compound & space group & case & functional & work function [eV] \\
\hline
hexagonal SrNi$_{2}$Ir$_{3}$ & P6/mmm, #191 & (11$\bar{2}$1)-oriented surface, spin-restricted & r²SCAN & 4.18 \\
CrB-type HfAl & - & (1 1 1)-oriented surface & r²SCAN & 4.27 \\
hexagonal LaNi$_{4}$B & P6/mmm, #191 & (10$\bar{1}$2)-oriented surface, spin-restricted & r²SCAN & 3.67 \\
Pr2Sn3Bi & Amm2 & (100) surface & r²SCAN & 3.47 \\
tetragonal ZrIn & P4/mmm, #123 & (1 0 1)-oriented surface & r2SCAN+rVV10 & 4.23 \\
TaGe & P213 & (100) surface & GGA-PBEsol & 4.22 \\
hexagonal PrPdSn & P$\bar{6}$2m, #189 & (10$\bar{1}$0)-oriented surface & r²SCAN & 2.90 \\
ErWC2 & Pnma & (102) surface & r²SCAN & 3.41 \\
trigonal Hf$_{2}$Ti$_{3}$N$_{4}$ & P$\bar{3}$m1, #164 & (10$\bar{1}$2)-oriented surface & r2SCAN+rVV10 & 2.95 \\
orthorhombic VCr$_{2}$C & Cmcm, #63 & (0 2 1)-oriented surface, spin-restricted & r²SCAN & 4.64 \\
cubic FeNi$_{7}$ & Fm$\bar{3}$m, #225 & (1 1 0)-oriented surface & r²SCAN & 4.51 \\
orthorhombic La$_{3}$Pt$_{2}$Si$_{3}$ & Cmcm, #63 & (0 4 1)-oriented surface & r²SCAN & 3.11 \\
tetragonal Rh$_{5}$Pt$_{2}$ & I4/mmm, #139 & (1 0 7)-oriented surface & r²SCAN & 5.31 \\
Sc4Te2Se3 & C2/m & (001) surface & r²SCAN & 4.37 \\
Co3Pb5Ge & C2/m & (001) surface & r²SCAN & 3.94 \\
tetragonal Th$_{2}$MgGe$_{2}$ & P4/mbm, #127 & (1 0 0)-oriented surface & r²SCAN & 3.56 \\
orthorhombic ScRhZn & Cmcm, #63 & (0 2 1)-oriented surface & r²SCAN & 3.43 \\
orthorhombic Mo$_{2}$Ni$_{6}$P$_{3}$ & Pmmn, #59 & (0 2 1)-oriented surface, spin-restricted & r²SCAN & 4.59 \\
orthorhombic Cu$_{2}$Au & Cmcm, #63 & (1 5 1)-oriented surface & r²SCAN & 4.80 \\
orthorhombic BaPd$_{3}$Au$_{2}$ & Cmmm, #65 & (0 2 1)-oriented surface & r²SCAN & 3.85 \\
orthorhombic Ni$_{5}$Al$_{6}$ & Immm, #71 & (1 1 2)-oriented surface, spin-restricted & r²SCAN & 4.48 \\
rhombohedral Nd$_{2}$InTe & R$\bar{3}$m, #166 & (10$\bar{1}$4)-oriented surface & r²SCAN & 3.60 \\
rhombohedral Zr$_{5}$Ga$_{2}$C$_{3}$ & R$\bar{3}$m, #166 & (01$\bar{1}$2)-oriented surface & r2SCAN+rVV10 & 3.42 \\
orthorhombic Sc$_{2}$W$_{3}$Si$_{4}$ & Pnma, #62 & (1 0 1)-oriented surface & r²SCAN & 3.76 \\